PET-MAD-S 1.6 (machine-learned potential) predicts that α-Li3N ((10-10)-plane biaxial strain: +3%, cell clamped out of plane) has a strain energy per atom of 8.170 meV atom⁻¹ and an average in-plane stress (tensile positive) of 3.764 GPa. PET-OMAD-S (machine-learned potential) gives RuTeTi (space group F-43m) ((111)-plane biaxial strain: +4.5%, cell clamped out of plane) a strain energy per atom of 65.12 meV atom⁻¹ and an average in-plane stress (tensile positive) of 11.46 GPa. DFT (PBE) predicts that AlBN2 (space group P3m1) (+3% equibiaxial strain in (0001)) has a strain energy per atom of 22.04 meV atom⁻¹ and an average in-plane stress (tensile positive) of 13.96 GPa. PBE+D3(BJ) predicts that BiSb3Se4Te2 (space group Pm) ((001)-plane biaxial strain: +3%, cell clamped out of plane) has a strain energy per atom of 15.03 meV atom⁻¹ and an average in-plane stress (tensile positive) of 2.732 GPa. MACE-MPA-0 (machine-learned potential) gives theta-Al2O3 (uniaxially strained by +1.2% along [001]) a strain energy per atom of 1.283 meV atom⁻¹ and a uniaxial stress σ (positive in tension) of 3.505 GPa. r2SCAN meta-GGA gives 4H-SiC (space group P63mc) (-1.2% biaxial strain in the (0001) plane) a strain energy per atom of 6.040 meV atom⁻¹ and an average in-plane stress (tensile positive) of -7.845 GPa. PET-OMat-S (machine-learned potential) gives ordered Na0.5Li0.5NbO3 (space group R3) ((0001)-plane biaxial strain: -3.6%, cell clamped out of plane) a strain energy per atom of 23.40 meV atom⁻¹ and an average in-plane stress (tensile positive) of -9.746 GPa. PET-MAD-S 1.6 (machine-learned potential) predicts that C3Ge2Si5 (space group Imm2) (uniaxially strained by +1% along [001]) has a strain energy per atom of 0.838 meV atom⁻¹ and a uniaxial stress σ (positive in tension) of 1.964 GPa. PET-OMat-S+D3(BJ) (machine-learned potential) predicts that S2W (space group P6_3/mmc) (+1.5% [11-20]/[0001] shear strain) has a strain energy per atom of 0.175 meV atom⁻¹ and a tangential stress of 0.201 GPa. DFT (PBE) predicts that MgCd5S3Se3 (space group P3m1) (-0.5% biaxial strain in the (0001) plane) has a strain energy per atom of 0.476 meV atom⁻¹ and an average in-plane stress (tensile positive) of -0.419 GPa. SevenNet-l3i5 (machine-learned potential) gives InScZnO4 (space group R3m) (+2% biaxial strain in the (0001) plane, other dimensions held) a strain energy per atom of 11.05 meV atom⁻¹ and an average in-plane stress (tensile positive) of 6.455 GPa. PET-OMAD-S (machine-learned potential) gives a sheet of MgSn2O3 (+4% uniaxial strain along a shortest lattice vector) a strain energy per atom of 13.45 meV atom⁻¹ and an in-plane uniaxial stress (+ tensile, − compressive) of 2.854 N/m.